First-principles data

Formula & Case & Theory & Remark & Infrared intensity (per cell, field normal to the surface) [km/mol] \\
\hline
α-cristobalite SiO2(101) with 4.9 single silanols per nm² & band of the bend of OH bonded to Si (the higher in wavenumber of 2 such; one mode per cell) at the reacting site after the step O-H* + SiMe3(OEt) → O-SiMe2(OEt)* + CH4, 1.6 nm² cell & rev-vdW-DF2 & not checked against measurements; the product may have lower forms & 3.5 \\